optB86b-vdW run on pyrite-type silicon diphosphide (Pa-3, No. 205), Sb substituting for Si (Sb_Si), 1 out of 8 (remark: doubtful: it includes the strain energy of another functional's geometry) finished: ΔE_sub = 1.6 eV